Computed values

We ran r2SCAN+SOC on ZrTi₄NbN₆ (P3m1) and found that its density of states within about 0.4 eV of the Fermi level is 0.414 states/eV per atom. We ran BEEF-vdW on Sc₂Au₂CuAg (I4/mmm) and found that its density of states within about 0.4 eV of the Fermi level is 0.410 states/eV per atom.